| Compound | Space group | Case | Theory | Computed min. direct gap [eV] |
|---|---|---|---|---|
| ordered Ge0.25Si0.75O2 | C2/m | -1.5% biaxial strain in the (100) plane | PBE0@PBE | 6.649 |
| ordered GaTe0.25Se0.5S0.25 | P3m1 | - | r²SCAN+D3(BJ) | 0.798 |